First-principles data

1. MnS$_{6}$F$_{2}$ [No. 12], ε$_{biax}$ = -3.6% in the (010) plane, all other strains zero: r2SCAN+SOC maximum spin magnetic moment on a single atom 4.523 μB, largest magnitude of the atomic orbital moment μ$_{L}$ 0.000 μB
2. VZrS2Se2 [P-3m1]: LDA (VWN) maximum spin magnetic moment on a single atom 0.927 μB
3. FeGa2S4 [P-3m1], spins alternating (0001) planes: HSE06 hybrid DFT maximum spin magnetic moment on a single atom 3.552 μB
4. cubic CaVO3 [Pm-3m], on the lattice of SrVO3: SCAN (remark: doubtful) maximum spin magnetic moment on a single atom 1.009 μB
5. NaHoS$_{2}$ [No. 166]: PBEsol+SOC (remark: not the ground state) maximum spin magnetic moment on a single atom 3.637 μB, largest magnitude of the atomic orbital moment μ$_{L}$ 3.847 μB
6. Sr$_{2}$LuFeO$_{6}$ [No. 225], (001)-plane biaxial strain: +2%: DFT (PBEsol) (remark: not the ground state) maximum spin magnetic moment on a single atom 2.345 μB, ΔE vs. the undeformed cell 9.366 meV per atom, mean in-plane stress (negative in compression) 6.112 GPa
7. ReTe$_{2}$Cl$_{12}$ [No. 2], +2.4% uniaxial deformation along [001], cell otherwise fixed: DFT-LDA maximum spin magnetic moment on a single atom 1.936 μB
8. MnIn$_{2}$SnO$_{6}$ [No. 146], (10-10)-plane biaxial strain: +1.5%: r2SCAN meta-GGA maximum spin magnetic moment on a single atom 4.533 μB, ΔE vs. the undeformed cell 3.963 meV per atom, mean in-plane stress (negative in compression) 3.526 GPa
9. MoTlOCl$_{4}$ [No. 5], uniaxially strained by +3% along [001]: PBEsol+SOC maximum spin magnetic moment on a single atom 0.769 μB, largest magnitude of the atomic orbital moment μ$_{L}$ 0.033 μB
10. Gd2Mn2O7 [C2/m], on the lattice of Gd2Ti2O7: HSE06 hybrid DFT maximum spin magnetic moment on a single atom 6.863 μB
11. CrCoF$_{6}$ [No. 148]: SCAN+rVV10 maximum spin magnetic moment on a single atom 3.108 μB
12. α-oxygen, initial space group C2/c: HSE06+D3(BJ) maximum spin magnetic moment on a single atom 0.830 μB, E − E(C2/m) -0.47 meV per atom
13. NpCl3 [P63/m]: PBEsol+U maximum spin magnetic moment on a single atom 4.040 μB
14. NbVI$_{6}$ [No. 162]: r2SCAN+D3(BJ) maximum spin magnetic moment on a single atom 2.467 μB
15. Ba2SrRuS6 [I4/m], at 3 GPa: r2SCAN meta-GGA maximum spin magnetic moment on a single atom 0.000 μB
16. Mn3CdTeO8 [Fdd2]: PBE+U maximum spin magnetic moment on a single atom 4.570 μB